Compound & Case & Functional & Remark & Net Rh growth per cycle (200 °C) [atoms/nm²] & Net Rh growth per cycle (300 °C) [atoms/nm²] & Net Rh growth per cycle (400 °C) [atoms/nm²] \\
\hline
thermal ALD of Rh on Rh(100) from Rh(CH2CHCH2)(CO)2, then H2 & doses: 10 Pa for 2 s then 100 Pa for 10 s, with 5 s purges & a mean-field microkinetic model on optB88-vdW//rev-vdW-DF2 (worse than guessing on published processes) & this model missed its lab check; the model has no sink for the precursor's carbon, so any that stays limits growth; saturation is unsure, as dense layers rebuild the surface; self-limited growth, with solid C favoured & 1.7 & 2.7 & 2.4 \\